Computed values

## stannite Cu2ZnSnSe4, Zr at the Cu position (Zr(Cu)), 1 in 10
r²SCAN results
a-axis lattice constant: 5.745 Å
lattice constant c: 11.58 Å
avg. dopant–NN distance (4 neighbors): 2.569 Å
lattice volume change on a per-atom basis: 3.438 %

## IrRh4 (space group I4/m), (110) surface, 4.2 Å film
r2SCAN+D3(BJ)-ATM results
WF: 4.54 eV